interstitial H near the a-Al2O3/a-SiO2 interface, site in a-Al2O3 at 2.1 Å from interface no. 1, bound to 1 O in the +1 state and to 2 Al in the -1 state by HISS (remark: one site in one model; its depth differs with its charge; the same calculation in HSE06 missed its lab check) -> thermodynamic charge-state transition energy (+1/-1) measured from the valence band top of amorphous Al2O3 4.12 eV